Task: estimate the r2SCAN with spin–orbit coupling result for Ni9 Pd1 Sb2 [P4/mmm].
Answer: magnetic anisotropy energy density 0.25 MJ/m³ and MAE 0.046 meV per magnetic atom

Task: estimate the r2SCAN with spin–orbit coupling result for Cr1 Mn2 Se6 [C2/m].
Answer: MAE 0.089 meV per magnetic atom

Task: estimate the r2SCAN with spin–orbit coupling result for Cr1 Ti2 [Cmcm].
Answer: magnetic anisotropy energy density 0.12 MJ/m³ and MAE 0.037 meV per magnetic atom

Task: estimate the r2SCAN with HSE06 band edges result for Ba on Sn's site in Ba2Sn3O8 [C2/m] (site 4h at 0 0.26 0.5) (remark: further charges may be stable).
Answer: ZPL of the conduction-band-to-defect transition (initial charge state -1) 2.02 eV, d_FC (electron capture, initial charge state -1) 1.21 eV, average phonon energy for electron capture in charge state -1 51 meV, lower-bound Huang-Rhys factor for capture of an electron by the defect with charge -1 23.9, classical barrier height E_b for radiationless electron capture at defect charge -1 0.14 eV and free-to-bound emission peak (radiative electron capture, initial q = -1) 0.81 eV

Task: estimate the r²SCAN result for trineptunium octoxide (Np₃O₈) [Cmmm].
Answer: net magnetization 0.00 μB per atom

Task: estimate the r²SCAN result for 197Au Mössbauer spectroscopy of Au2 La3 Zn4 [C2/m].
Answer: electric quadrupole splitting at the gold nucleus 4.48 mm/s, V_zz(Au) 42.2 ×10²¹ V/m² and η_Q(Au) 0.05

Task: estimate the r2SCAN+rVV10 result for Mg1 Se2 Zn1 [Pmn2₁].
Answer: r.m.s. amplitude of vibration of magnesium parallel to the a axis at 298 K 0.121 Å, u_rms(Mg) along b at 298 K 0.118 Å, rms displacement of Mg along c at 298 K 0.124 Å, r.m.s. amplitude of vibration of zinc parallel to the a axis at 298 K 0.119 Å and u_rms(Zn) along b at 298 K 0.118 Å

Q: What does r2SCAN with spin–orbit coupling give for Al1 Co3 Sc2 [P6₃/mmc]?
A: The Sc orbital moment for magnetization along the c axis is -0.007 Bohr magnetons, the Al orbital moment for magnetization along the c axis is -0.004 Bohr magnetons, the m_L(Sc) with spins along the a direction is -0.012 Bohr magnetons and the m_L(Al) with spins along the a direction is -0.003 Bohr magnetons.

Q: What does HSE06 with spin–orbit coupling give for electrons in Sr2Te3O8 [C2/c]?
A: The max. power factor/τ (T = 600 K) is 20 ×10¹⁰ W/(m K² s) and the max. power factor/τ (T = 900 K) is 23 ×10¹⁰ W/(m K² s).

Q: What does HSE06 with spin–orbit coupling give for electrons in the conduction band of Cd1 Mg4 S5 [P3m1]?
A: The absolute Seebeck coefficient S(T = 600 K) at doping level N = 1e+18 cm⁻³ is -414 μV/K, the absolute Seebeck coefficient S(T = 600 K) at doping level N = 1e+19 cm⁻³ is -217 μV/K and the absolute Seebeck coefficient S(T = 600 K) at doping level N = 1e+20 cm⁻³ is -49 μV/K.

Task: estimate the r2SCAN with spin–orbit coupling result for holes in Hf2CuGe4 [Cmcm] (remark: The undoped crystal's own electrons and holes change the coefficient by 10 μV/K or more up to 10²¹ per cm³ at 300 K, up to 10²¹ at 600 K and up to 10²¹ at 900 K, and the second set's often at heavier doping and lower temperature too. Those values hang on the overlap, and on giving electrons and holes the same relaxation time).
Answer: absolute Seebeck coefficient S(T = 600 K) at doping level N = 1e+18 cm⁻³ 9 μV/K, absolute Seebeck coefficient S(T = 600 K) at doping level N = 1e+19 cm⁻³ 9 μV/K, absolute Seebeck coefficient S(T = 600 K) at doping level N = 1e+20 cm⁻³ 9 μV/K and absolute Seebeck coefficient S(T = 600 K) at doping level N = 1e+21 cm⁻³ 5 μV/K

Task: estimate the r2SCAN with HSE06 band edges result for a vanadium-on-bismuth antisite in Bi1 O11 Sr2 V3 [P-1] (at the chemical potential limit most favorable to the defect) (remark: further charges may be stable).
Answer: defect formation enthalpy with the Fermi energy at midgap 0.48 eV

Task: estimate the r2SCAN+rVV10 result for Cd2 Mg1 Se3 [Imm2].
Answer: Mg RMS displacement per axis at 298 K 0.135 Å, Cd RMS displacement per axis at 298 K 0.148 Å and Se RMS displacement per axis at 298 K 0.129 Å

Task: estimate the r²SCAN result for PtAuZn2 [Pmm2].
Answer: V_zz(Pt) -13.6 ×10²¹ V/m², η_Q(Pt) 0.10, V_zz(Au) -3.65 ×10²¹ V/m², η_Q(Au) 0.83, magnitude of C_Q(Au) 48.3 MHz and max. NQR freq. (Au) 26.8 MHz

Q: What does r²SCAN give for the 193Ir Mössbauer spectrum of Ca3Ir2Zn [R-3c]?
A: The electric quadrupole splitting at the iridium nucleus is -3.09 mm/s, the V_zz(Ir) is -20.0 ×10²¹ V/m² and the η_Q(Ir) is 0.00.

Task: estimate the rVV10 result for C15 MgCu₂.
Answer: bulk modulus B_0 91 GPa
In experiments on it, the bulk modulus is 89.4 GPa (Voigt average from measured stiffnesses).

Task: estimate the HSE06 with spin–orbit coupling result for Mg2Al2Se5 [P-3m1].
Answer: σ_a/τ (undoped, 900 K) 2.5e-05 ×10¹⁸ per Ω m s and relaxation-time-normalized electrical conductivity of the undoped crystal parallel to the c axis at 900 K 5.8e-06 ×10¹⁸ per Ω m s

Task: estimate the r2SCAN+U shifted to the HSE06 gap result for ZnCoPu2O8 [Cmmm].
Answer: 589 nm absorption coefficient due to k-conserving transitions 41 per μm

Q: What does r2SCAN+U with HSE06's shift give for non-crystalline Si₀.₅₄Ca₀.₂₇La₀.₁₉O₁.₆₄ (remark: a learned potential made the glass)?
A: The calculated E_Tauc is 6.363 eV and the refractive index n at λ = 633 nm is 1.695.

Q: What does r²SCAN give for SrIrO3 [R-3c]?
A: The V_zz(Ir) is 6.93 ×10²¹ V/m² and the η_Q(Ir) is 0.00.

Task: estimate the r²SCAN result for 193Ir Mössbauer spectroscopy of Ir1 Ru3 V4 [Pmmm].
Answer: electric quadrupole splitting at the iridium nucleus 0.74 mm/s, V_zz(Ir) 4.78 ×10²¹ V/m² and η_Q(Ir) 0.18

Q: What does HSE06 with spin–orbit coupling give for electrons in the conduction band of Cu3 S3 Te1 V1 [R3m]?
A: The absolute Seebeck coefficient S(T = 300 K) at doping level N = 1e+18 cm⁻³ is -699 μV/K, the absolute Seebeck coefficient S(T = 300 K) at doping level N = 1e+19 cm⁻³ is -501 μV/K, the absolute Seebeck coefficient S(T = 300 K) at doping level N = 1e+20 cm⁻³ is -307 μV/K and the absolute Seebeck coefficient S(T = 300 K) at doping level N = 1e+21 cm⁻³ is -135 μV/K.

Q: What does r²SCAN give for Mg2PtAu4 [I4/mmm]?
A: The V_zz(Pt) is -6.17 ×10²¹ V/m² and the η_Q(Pt) is 0.00.

Task: estimate the r2SCAN+rVV10 result for Cs4AgAuAs2 [C2/m].
Answer: V_zz(Au) -52.6 ×10²¹ V/m², η_Q(Au) 0.01, magnitude of C_Q(Au) 695 MHz and max. NQR freq. (Au) 348 MHz